First-principles data

Compound & System & Theory & Remark & Result \\
\hline
amorphous SiO$_{2}$ slab terminated with OH at an areal density of 4.1 nm⁻² & etch step (*O)3SiF + CHF3(g) → (*O)2SiF2 + *OCHF2 (CHF3 breaking the Si-O back bond), Si center, neighbors before reaction F (1.58 Å), O (1.60 Å), O (1.61 Å) and O (1.63 Å), scission of the 1.63 Å bond, 1.45 nm² cell & r2SCAN+rVV10 & one patch of a glass that a learned potential made; one site of one small amorphous model; the reference surface relaxed to a lower form; the surface is metastable, as it has a lower form & length of the new Si-F bond in the product 1.57 Å; length of the new O-C bond in the product 1.36 Å \\
Si(100)-(2×1) slab fully H-capped at the dimers, one H per dimer atom & etch step (*Ge)2(*GeH)SiH + F2(g) → (*Ge)2SiHF + *GeHF (F2 breaking the Si-Ge dimer bond; Ge in place of three of the site's Si neighbours), surface unit cell of 1.18 nm² & r2SCAN+rVV10 & - & length of the new Si-F bond in the product 1.60 Å; length of the new Ge-F bond in the product 1.77 Å \\